Formula  Symmetry  Theory  Energy above this crystal of the lowest-lying other polymorph found in a search (ML potential only, both structures optimized) [meV atom⁻¹]
Ag3Au5Se4  P-1  a learned potential  -31
B1 Cu2 Lu1 S4  I-42m  a learned potential  -4
AuCs$_{5}$Sn$_{4}$  I$\bar{4}$, No. 82  a learned potential  11
B$_{2}$FeO$_{6}$Y  R32, No. 155  a learned potential  -17
BeH$_{7}$Nb  I4/mmm, No. 139  a learned potential  -82
BaI$_{3}$Tl  Cmcm, No. 63  a learned potential  -46